Simulation summary

| Crystal | Space group | System | Method | Remark | Result |
|---|---|---|---|---|---|
| FeCr2Te4 | C2/m | - | DFT-PBEsol | - | formation energy -0.09 eV/atom |
| Cs2NbCl4I2 | I4/mmm | - | DFT (LDA) | - | volume 30.9 Å³/atom |
| Ag2 Cu1 O4 Si1 | No. 82 | - | DFT-r2SCAN | - | formation energy -1.30 eV/atom |
| B2 Co1 Fe2 | No. 71 | at 15 gigapascals | DFT-PBEsol | - | lattice constant a 2.985 Å; lattice constant b 4.258 Å; lattice constant c 6.253 Å; density 8.033 g/cm³; mean distance to the nearest neighbour 1.932 Å; shortest distance from Fe to its first shell of neighbours 2.121 Å |
| F3 Lu1 | No. 221 | under uniaxial strain of +2.4% in the [001] direction | HSE06@PBE | - | calculated smallest direct gap 9.510 eV |
| In1 P1 Te1 | No. 12 | - | r²SCAN+D3(BJ) | - | volume 28.7 Å³/atom |
| teepleite (Na₂H₄BO₄Cl) | - | - | DFT-HSE06 | - | calculated band gap 6.69 eV |
| C₉H₁₁ClN₂O | No. 2 | at 2 gigapascals | optB88-vdW | doubtful | hole mass (harmonic mean over directions) 1.700 m_e |